a free-standing (001) slab of polar orthorhombic (Pca21) HfO₂ with 4 cation layers (polarized along c, with OH⁻ and H⁺ bound to the positive and negative surfaces respectively, each at a coverage of 1 per 26 Å²) was studied in LDA on r²SCAN+rVV10 geometries (remark: not checked against measurements), where its γ_surf (mean of both faces, relative to the crystal and free H2O at 0 K) equals 1.35 J m-2, its ΔE vs. bulk m-phase (P21/c) and free H₂O at 0 K equals 601.8 meV per cation and its parent bulk phase energy with the monoclinic (P21/c) bulk set to zero equals 48.6 meV per cation.

a freestanding Hf₀.₅Zr₀.₅O₂ membrane with (101) faces and 8 cation layers, derived from the centrosymmetric Pbcn polymorph (hkl relative to a 4.9 Å × 5.7 Å × 5.2 Å cell, alternating Hf and Zr cation planes, unpassivated) was studied in r²SCAN+rVV10 (remark: not checked against measurements; it may have no barrier to the lower form; only metastable), where its γ_surf (mean of both faces) equals 1.80 J m-2, its E_rel (reference: bulk monoclinic P21/c) equals 706.0 meV per cation, its E_rel with respect to the lowest minimum located for this film equals 9 meV per cation and its absolute electrostatic potential energy difference between the vacuum regions on either side of the slab equals 0.92 eV.

a free-standing (001) slab of polar orthorhombic (Pca21) ZrO₂ with 6 cation layers (polar c axis, 27 Å² surface cell with 2 H₂O adsorbed per face and 1 H⁺ moved from the P+ face to the P− face) was studied in PBEsol on r²SCAN+rVV10 geometries (remark: not checked against measurements), where its γ_surf (mean of both faces, relative to the crystal and free H2O at 0 K) equals -0.29 J m-2, its ΔE vs. bulk m-phase (P21/c) and free H₂O at 0 K equals -27.8 meV per cation and its parent bulk phase energy with the monoclinic (P21/c) bulk set to zero equals 52.3 meV per cation.